Calculations on Ag6 Mg1 Sn1 (P4/mmm) with r²SCAN yield a formation energy from the elements of 0.0 eV per atom.

With r²SCAN+rVV10, we obtain for Sb4O5I2 (P21/c) a formation energy from the elements of -1.2 eV per atom.

Calculations on Ga12 Mn1 Y4 (Im-3m) with r²SCAN yield a formation energy from the elements of -0.6 eV per atom.

With r²SCAN, we obtain for C2 Fe1 Lu1 (Amm2) a formation energy from the elements of -0.3 eV per atom.

With r²SCAN, we obtain for AuCu3-type YIn3 (Pm-3m) a formation energy from the elements of -0.5 eV per atom.

Calculations on Ga2 Se4 Sr1 (Cccm) with r²SCAN+rVV10 yield a formation energy from the elements of -1.2 eV per atom.

With r²SCAN, we obtain for Co1 Ge3 Mn2 (Cmmm) a formation energy from the elements of -0.1 eV per atom.

With r²SCANh, we obtain for ilmenite AgSbO3 (R-3) a formation energy from the elements of -1.1 eV per atom.

With r²SCAN+rVV10, we obtain for HgZnSeS (R3m) a formation energy from the elements of -0.5 eV per atom.

With r²SCAN, we obtain for N6 W1 Zr3 (Iba2) a formation energy from the elements of -1.4 eV per atom.

Calculations on Ba2 O10 W3 (C2/m) with r²SCAN+rVV10 yield a formation energy from the elements of -2.7 eV per atom.

Calculations on ordered Ta1.5Nb0.5C (P3m1) with r²SCAN yield a formation energy from the elements of -0.7 eV per atom.